Calculated properties

formula & space group & case & theory & remark & result \\
\hline
OH-terminated SiO2(101) (α-cristobalite, single silanols, 4.9 OH nm⁻²) & - & etch step (*O)HfF3 + HF(g) + H2O(g) → *OH + HfF4(g) + H2O(g) (HF breaking the last Hf-O back bond, with H2O as the proton's relay; once the site has reacted with 2 HF; Hf in place of the reacting Si atom; the site also has a dative bond to *OH), in-plane cell area of 1.63 nm² & r2SCAN+rVV10 & the reference surface relaxed to a lower form & theoretical initial thin-slab band gap including surface states 6.59 eV; theoretical E_LUMO − E_HOMO of the reacted thin slab (surface states counted, any gas product removed) 6.57 eV \\
isolated slab with 8 metal-atom layers built from bulk P21/c ZrO2 in the (110) orientation & - & each surface carrying 3 added NH3 per 39 Å² & PBEsol on r2SCAN+rVV10 geometries & not checked against measurements & γ_surf (mean of both faces, relative to the crystal and free NH3 at 0 K) 0.21 J/m^2; energy above the monoclinic bulk (space group P21/c), with NH3 referenced to the free molecule at 0 K 63.9 meV per cation; E_ads per NH3 on the clean slab (negative if exothermic) -0.930 eV \\
beta-Si3N4 & P63/m & P on Si's site next to a vacancy of N, charge -1, spin 1/2, on the N site with 3 Si at a mean 1.74 Å, about C1 symmetry & r2SCAN on HSE06 geometries & this charge is never the stable one & integrated spin density summed over all N sites 0.29 electrons; integrated spin density summed over all P sites 0.22 electrons; integrated spin density summed over all Si sites 0.49 electrons \\
single Al adatom on a pseudomorphic Al bilayer on the Ru(0001) surface & - & - & transition-state theory on PBEsol with r2SCAN+rVV10's prefactor & not checked against measurements; the adatom is metastable, as it's lower once it enters or rearranges the surface; the added element's arrangement is assumed; only a scale, as the barrier is under 3 kT & hop frequency per pathway in the easiest direction at 25 °C 1.9e+11 s⁻¹; hop frequency per pathway in the easiest direction at 100 °C 3.4e+11 s⁻¹; hop frequency per pathway in the easiest direction at 250 °C 6.7e+11 s⁻¹; hop frequency per pathway in the easiest direction at 400 °C 9.8e+11 s⁻¹ \\
AlN(10-10) with one NH2 on each top Al and one H on each top N, with adsorbed SiH4 & - & undissociated, 1.08 molecules/nm² & rev-vdW-DF2//r2SCAN+rVV10 & not checked against measurements & binding energy to the surface (negative if bound) -0.20 eV \\
BeO & P63mc & slip by 1/3[-12-10] on (10-10), between atomic planes 1.55 Å apart & PBEsol on r2SCAN geometries & not checked against measurements & unstable stacking fault energy γ_usf with in-plane relaxation also allowed 2432 mJ/m² \\
amorphous In-Ga oxide (In:Ga = 1:5) & - & H atom (of a hydroxyl; nearest O at 0.976 and 1.84 Å; its O has Ga at 1.98 Å (which has 5 O), In at 2.29 Å (5 O), In at 2.57 Å (4 O)) at interstitial H (charge -1; as a hydroxyl; nearest metals Ga at 2.6 Å, Ga at 2.6 Å, In at 2.8 Å, Ga at 3.1 Å and Ga at 3.1 Å) & DFT-r2SCAN & such values missed their lab check, which had only other elements; a learned potential made the glass; metals trap two of the electrons, and in HSE06 such forms are almost never as stable as charge +1 & ²H quadrupole coupling constant C_Q 0.257 MHz; quadrupolar asymmetry 0.04 \\
wurtzite AlN doped with 50% Sc on the cation sites, with the dopants aligned in continuous columns along the c axis & - & Al24Sc24N48 supercell, zero stress & DFT-PBEsol & - & low-frequency dielectric constant for E ⊥ c, clamped cell 10.97; static k value along c at fixed strain 21.92 \\
T-phase (P42/nmc) HfO2 (100) film with 8 layers of metal ions and vacuum on both sides & - & indexed with a = 3.6 Å, b = 3.6 Å, c = 5.2 Å, (2×1) surface cell, unpassivated & r2SCAN+rVV10 & not checked against measurements; the film left that phase as it relaxed, and what it became depends on the search & average cation Bader charge in cation layer 1 from the surface (averaged over both surfaces) 2.60 e; average cation Bader charge in cation layer 2 from the surface (averaged over both surfaces) 2.63 e; average cation Bader charge in cation layer 3 from the surface (averaged over both surfaces) 2.64 e; average cation Bader charge in cation layer 4 from the surface (averaged over both surfaces) 2.65 e \\
amorphous InGaZnO4 of low density (5.24 g/cm³) & - & 10 non-hydroxyl O atoms (those within 4 Å of the defect) at interstitial H (charge -1; as a hydroxyl; nearest metals Zn at 2.4 Å, Zn at 2.4 Å, Ga at 2.7 Å, In at 3.0 Å and Zn at 3.4 Å) & DFT-r2SCAN & not checked against measurements; a learned potential made the glass; metals trap two of the electrons, and in HSE06 such forms are almost never as stable as charge +1; includes a lasting rearrangement of the glass; without the cell's charged background, about 0.2 eV higher per unit of positive charge & average initial-state O 1s core-level binding energy shift relative to the same atoms in the defect-free structure -0.24 eV \\
SiGe (F-43m) with Sb replacing 3.12% of the Ge atoms (7.3×10²⁰ cm⁻³) & - & ordered alloy, neutral dopants in a periodic supercell, undoped r2SCAN lattice parameters, without SOC & HSE06 on r2SCAN geometries & not checked against measurements & EF − EC 0.237 eV \\
Ge in place of one Mo atom 0.1 Å below the Mo/Si-terminated tetragonal MoSi2(110) surface & - & - & RPBE on rescaled rev-vdW-DF2 geometries & the same calculation in rev-vdW-DF2 missed its lab check on pure metals & formation energy of substitutional Ge on the Mo site (referenced to the elemental solids) 1.64 eV; segregation energy relative to the equivalent site 4.6 Å below the surface (negative if this site is favored) -3.27 eV \\
alpha-Al2O3 & R-3c & Se on O's site, net spin 1 μB at charge +5 and 0 μB at charge +4 & DD-r2SCAN & it has rearranged away from the named sites; an unsure charge correction & mass-weighted displacement ΔQ between charge states +5 and +4 2.68 amu^½ Å; max. atomic displacement, +5/+4 0.25 Å \\
an isolated pair of neutral H and As atoms & - & lowest electronic state found & scalar-relativistic r2SCAN & - & energy of the HOMO with the atoms 0.6 Å apart -6.88 eV; energy of the HOMO with the atoms 0.7 Å apart -6.65 eV; energy of the HOMO with the atoms 0.8 Å apart -6.50 eV; energy of the HOMO with the atoms 0.9 Å apart -6.40 eV; energy of the HOMO with the atoms 1 Å apart -6.33 eV; energy of the HOMO with the atoms 1.1 Å apart -6.28 eV \\
crystalline silicon (Fd-3m) doped to 1.5×10²¹ cm⁻³ with substitutional indium (3.12 atomic percent) & - & regularly spaced neutral dopants, constrained to the pristine r2SCAN cell, no SO coupling & TASK on r2SCAN geometries & not checked against measurements & spectral weight of the band crossing EF after unfolding 65 %; site-projected band weight on In (Fermi surface) 14 %; fraction of the band on the replaced host atom prior to doping, at the Fermi surface 3.1 % \\
gaseous WO2Cl⁻ & - & singlet, anion of: chlorodioxotungsten & B2GP-PLYP-D3(BJ)//ωB97X-D3(BJ) & - & Eel(S = 1) − Eel(S = 0) 0.60 eV \\